| crystal | space group | case | method | result |
|---|---|---|---|---|
| Sr2Ca3Bi2O2 | P-4m2 | - | r2SCAN | reciprocal of the direction-averaged inverse hole effective mass 0.230 m_e; G<sub>VRH</sub> 29.75 GPa; E<sub>Hill</sub> 74.65 GPa; mixing energy relative to Sr<sub>5</sub>Bi<sub>2</sub>O<sub>2</sub> and Ca<sub>5</sub>Bi<sub>2</sub>O<sub>2</sub> in the P4/mmm structure 12.13 meV/atom; Poisson's ratio (Voigt–Reuss–Hill average) 0.255; longitudinal wave velocity of the polycrystalline aggregate 4.154 km s⁻¹ |
| BCo<sub>6</sub>Ge<sub>2</sub> | #189 | neutral Co antisite on the Ge site, 27-atom cell, from the pure elements | PBEsol | E<sub>f</sub> 0.75 eV |